Calculated properties

With DFT (PBEsol), we obtain for a two-dimensional crystal of Al2SeS (in-plane εxx = εyy = +3%) an ionization energy of 5.88 eV. Calculations on a two-dimensional crystal of GaSe (gallium selenide) with DFT (r2SCAN) yield an ionization energy of 6.07 eV. Calculations on a two-dimensional crystal of GeBiSbTe4 (uniaxial strain εyy = -1%, y in-plane and ⊥ shortest lattice vector) with hybrid DFT (HSE06) (remark: doubtful) yield an ionization energy of 5.43 eV. With HSE06@PBE, we obtain for a two-dimensional crystal of ZrHfSe4 an ionization energy of 5.88 eV. With hybrid DFT (HSE06), we obtain for a two-dimensional crystal of MoS2 (molybdenum disulfide) (ΔL/L0 = +1.6% along the in-plane direction orthogonal to a shortest lattice vector, other dimensions clamped) an ionization energy of 6.34 eV. With LAK, we obtain for a two-dimensional crystal of AsI3 (arsenic triiodide) an ionization energy of 6.42 eV. With HSE06@PBE, we obtain for a two-dimensional crystal of InSe (indium monoselenide) (in-plane εxx = εyy = +3%) an ionization energy of 5.78 eV. With DFT (LDA), we obtain for a two-dimensional crystal of SnO (tin monoxide) an ionization energy of 5.76 eV. Calculations on a sheet of Mo2SeS3 with DFT (PBEsol) (remark: doubtful) yield an ionization energy of 5.51 eV. With hybrid DFT (HSE06), we obtain for a sheet of Sc2Te3 (+2% uniaxial strain along a shortest lattice vector, other dimensions held) an ionization energy of 5.81 eV. Calculations on a two-dimensional crystal of W2Se3S with DFT (PBE) (remark: doubtful) yield an ionization energy of 5.30 eV. With PBEsol+D3, we obtain for a two-dimensional crystal of BiSbTe3 (in-plane εxx = εyy = +1.6%) an ionization energy of 5.18 eV. With HSE06@PBE, we obtain for a two-dimensional crystal of InS (indium monosulfide) (uniaxial Δa/a0 = +1.5%, with a the shortest lattice vector) an ionization energy of 6.87 eV. With DFT (PBEsol), we obtain for a two-dimensional crystal of As3In2GaSe6Te3 (in the Sb3In2GaSe6Te3 lattice) (remark: doubtful) an ionization energy of 5.10 eV. With hybrid DFT (HSE06), we obtain for a two-dimensional crystal of Zr2SSe3 an ionization energy of 6.10 eV. Calculations on a two-dimensional crystal of SnGeSeTe (uniaxial Δa/a0 = +1.6%, with a the shortest lattice vector) with DFT (LDA) (remark: doubtful) yield an ionization energy of 4.21 eV. With DFT (PBEsol), we obtain for a two-dimensional crystal of Sb2Te3 (antimony telluride) an ionization energy of 4.84 eV. With DFT (PBE), we obtain for a two-dimensional crystal of Hf2S3Se (uniaxial strain εyy = +0.75%, y in-plane and ⊥ shortest lattice vector) an ionization energy of 6.01 eV. With HSE03, we obtain for a two-dimensional crystal of WSSe an ionization energy of 5.61 eV. Calculations on a two-dimensional crystal of ScSbSeTe2 with DFT (r2SCAN) (remark: doubtful) yield an ionization energy of 6.09 eV. Calculations on a two-dimensional crystal of BN (boron nitride) with DFT (r2SCAN) yield an ionization energy of 6.04 eV. With PW91, we obtain for a two-dimensional crystal of MoWTe4 an ionization energy of 4.88 eV. With rVV10, we obtain for a two-dimensional crystal of GeSb2S2Te2 (in-plane εxx = εyy = +0.8%) (remark: doubtful) an ionization energy of 6.38 eV. Calculations on a two-dimensional crystal of Bi (bismuth) with DFT (PBEsol) (remark: doubtful: the k-points may have missed a band edge, or a crossing of bands) yield an ionization energy of 3.89 eV. Calculations on a two-dimensional crystal of GaInSe2 with DFT (r2SCAN) (remark: doubtful) yield an ionization energy of 6.05 eV. With DFT (PBEsol), we obtain for a two-dimensional crystal of ZrHf4Se10 (in-plane εxx = εyy = +1.2%) an ionization energy of 5.59 eV. With HSE06@PBE, we obtain for a sheet of BiGe2SbS5 (on the lattice of InGe2SbS5) (remark: doubtful) an ionization energy of 5.61 eV. Calculations on a two-dimensional crystal of Hf2SSe3 with DFT (PBEsol) yield an ionization energy of 5.62 eV. With MS2, we obtain for a sheet of SnSSe an ionization energy of 6.39 eV. With HSEsol, we obtain for a two-dimensional crystal of MoWSe2Te2 an ionization energy of 5.34 eV. Calculations on a sheet of Mg2SnSe6O with hybrid DFT (HSE06) (remark: doubtful) yield an ionization energy of 6.76 eV. Calculations on a sheet of WMoSe4 with PBE0@PBE yield an ionization energy of 5.73 eV.